{"formula": "MgCd3Sb4", "sg": "Pc", "xc": "r2SCAN+rVV10", "shear modulus G [GPa]": 21, "modulus of elasticity in tension [GPa]": 55}
{"formula": "CuAu-type In₀.₅Ga₀.₅P", "xc": "HSE06", "ΔH_f [eV atom⁻¹]": -0.40}
{"formula": "Ra3SnO", "sg": "Pm-3m", "case": "(211) surface", "xc": "r2SCAN+rVV10", "specific surface energy [J/m^2]": 0.59}
{"formula": "L12 ZrIr₃", "sg": "Pm3̄m, #221", "xc": "r2SCAN, from the optical spectrum", "plasma frequency of the conduction electrons [eV]": 6.25}